Calculated properties

## Ti4SiN3 (P6_3/mmc, hexagonal)
r2SCAN results
total magnetic moment per atom: 0.00 μ_B/atom

## Zr6Co23 (Fm-3m, cubic)
r2SCAN results
total magnetic moment per atom: 1.15 μ_B/atom